First-principles data

TiNi2Pt (P4/mmm)
functional: LAK
density of states within about 0.2 eV of the Fermi energy: 0.254 states/eV per atom
mean Fermi velocity ⟨vF⟩: 2.805 10⁵ m/s

rhombohedral Y2Ta2Rh3 (R-3m)
functional: MACE-MPA-0 (machine-learned potential)
remark: without LO-TO splitting
top zone-centre optical mode: 173 cm^-1